When the removal of one surface atom as H2O(g) on restructured bare (001) surface of monoclinic HfO2 following uptake of 8.5 HBr per nm² (1.05 nm² cell) is calculated with rev-vdW-DF2//r²SCAN+rVV10 (remark: not checked against measurements; a rebuilt layer, which a real surface needn't reach; an upper bound), the removal energy at the easiest site found, with any ligands taken from the surface is 1.57 eV.
We ran rev-vdW-DF2//r²SCAN+rVV10 on the reaction MoOCl4 → MoOCl3* + Cl* on clean TiN(100) surface (1.16 nm² cell) (remark: not checked against measurements; other bonds change too) and found that its energy change of reaction from isolated reactants to adsorbed products is -5.38 eV.
When the aqueous conversion of [WO(C2H2O3)(OH)2(H2O)] (distorted octahedral, singlet, ligand bound by 1 alcohol O and 1 carboxyl O) to [WO2(C2H3O3)(OH)] (trigonal bipyramidal, singlet, ligand bound by 1 alcohol O and 1 carboxyl O, protonated at carboxyl O) (balanced by liquid water; ligand, in any protonation state: glycolate) is calculated with r²SCAN-D4/SMD//B3LYP-D4 with no outer waters (remark: not checked against measurements), the ΔG°(25 °C) is 24.1 kJ mol⁻¹.
We ran r²SCAN+rVV10 on bis(ethylcyclopentadienyl)ruthenium adsorbed on a full inhibitor layer of aniline (bound by aniline + OH* → C6H6N* + H2O; 2.7 per nm²) on amorphous TiO2 with 4.1 OH per nm² (1.46 nm² cell) (remark: one patch of a glass that a learned potential made) and found that its shortest H–Ti distance between the molecule and the surface (H in the molecule, Ti in the surface) is 3.11 Å, its height of the precursor Ru atom above the topmost heavy atom of the undisturbed layer is -0.5 Å and its sum of the Bader net atomic charges over the adsorbed molecule is -0.01 e.
We ran RPBE on B_1 on Ru(0001) (remark: the same calculation in r2SCAN+rVV10 missed its lab check on barriers) and found that its surface migration energy by the hopping mechanism, easiest direction is 0.496 eV.
We ran r²SCAN+rVV10 on the reaction O(surface) + F2(g) → 2 F(surface) + 1/2 O2(g) on initially bare MgO(100) after substitution of 5.7 O per nm², each by 2 F (1.41 nm² cell) (remark: not checked against measurements; a rebuilt layer, which a real surface needn't reach) and found that its mean reaction energy between zero coverage and this coverage is -5.54 eV.
When shear displacement of 1/6[11-2] across the (111) slip plane in Pt (space group #225) (beside an intrinsic fault, as in twinning) is calculated with RPBE on r²SCAN geometries (remark: not checked against measurements), the unstable SFE with respect to the perfect crystal, out-of-plane relaxation only is 366 mJ/m² and the generalized stacking fault energy (GSFE) at the end of the slip path, referenced to the perfect crystal, relaxed only normal to the fault plane is 282 mJ/m².
When an O atom (bonded to 1 In, 1 Ga and 2 Zn; 3.31 Å from the defect) at an O vacancy (charge 0; the missing O was bonded to 1 In, 1 Ga and 1 Zn; nearest metals Ga at 1.5 Å, Zn at 1.8 Å, In at 1.8 Å, In at 3.4 Å and Zn at 3.4 Å) in melt-quenched amorphous InGaZnO4 (quench rate 3 K/ps) is calculated with LAK on r²SCAN geometries (remark: such values missed their lab check; a learned potential made the glass), the C_Q(¹⁷O) is 2.73 MHz.